Computed values

## W₂HfMoSe₈ in #1
PET-OMat-S (machine-learned potential) results
remark: doubtful: it includes the strain energy of another functional's geometry
energy of mixing from WMoSe4 and WHfSe4 in the Cm structure: 2.536 meV/atom